We ran ωB97M-V//r²SCAN+rVV10 on the reaction O-Hf(NEtMe)(OH)2* + H2O → O-Hf(OH)3* + HNEtMe (co-reactant's ligand exchange; following O-H* + Hf(NEtMe)4 → O-Hf(NEtMe)3* + HNEtMe and then O-Hf(NEtMe)3* + H2O → O-Hf(NEtMe)2(OH)* + HNEtMe and then O-Hf(NEtMe)2(OH)* + H2O → O-Hf(NEtMe)(OH)2* + HNEtMe; the grafted Hf is bonded to one O and one OH of the surface) on α-cristobalite SiO2(101) with 4.9 single silanols per nm² (1.63 nm² cell) (remark: not checked against measurements) and found that its adsorption energy of the reactant before it reacts (negative values mean binding) is -0.73 eV, its reaction energy with both reactants and products at infinite separation is -0.57 eV, its ΔE_rxn from the separated reactants to the adsorbed products, prior to desorption is -1.68 eV and its ΔE_des of the gaseous product is 1.12 eV. We ran HSE06-D3(BJ)//r²SCAN+rVV10 on the etch step (*Ge)(*GeCl)(*Si)SiCl + Cl2(g) → (*Ge)(*Si)SiCl2 + *GeCl2 (Cl2 breaking the Si-Ge dimer bond) on Si0.5Ge0.5(100)-(2×1), with one Cl on each dimer atom (periodic surface cell, 1.22 nm² in area) (remark: not checked against measurements; one random arrangement of the alloy) and found that its ΔE_ads before reaction (negative if bound) is -0.21 eV, its reaction energy relative to the separated reactants is -1.64 eV and its best-site reaction energy, ΔEr, with the separated reactants as the zero of energy is -1.73 eV. We ran r²SCAN+rVV10 on the reaction SbH3(g) → SbH2* + H* (dissociative adsorption) at two neighbouring top atoms (bare Si and bare Si) on otherwise H-covered Si(111) (1.15 nm² cell) (remark: not checked against measurements) and found that its adsorption energy of the reactant before it reacts (negative values mean binding) is -0.74 eV and its reaction energy from separated reactants to product is -2.90 eV. When the etch step *HfCl + HCl(g) → *HfCl-Cl + H (on 1 O) (HCl splitting its H-Cl bond; once the site has reacted with 1 HCl) on bare monoclinic HfO2(-111) (1.31 nm² cell) is calculated with rev-vdW-DF2//r²SCAN+rVV10 (remark: not checked against measurements), the ΔE_ads before reaction (negative if bound) is -0.69 eV.